La3CoZn [C2/m] by r2SCAN+rVV10 → formation energy per atom -0.11 eV/atom
CaGeN2 [I-42d] by HSE06 → formation energy per atom -0.66 eV/atom
CrTi3Te6 [R-3] by r²SCAN → formation energy per atom -0.76 eV/atom
NaZnSb [P4/nmm] by r²SCAN → formation energy per atom -0.41 eV/atom
Cu2HgGeSeS3 [Cm] by r2SCAN+rVV10 → formation energy per atom -0.35 eV/atom
Cu2CoO4 [Fd-3m] by r2SCAN+U → formation energy per atom -0.92 eV/atom
Sn4Sb2P [R-3m] by r2SCAN+rVV10 → formation energy per atom 0.00 eV/atom
LaAu2AlGe [P4/nmm] by r²SCAN → formation energy per atom -0.79 eV/atom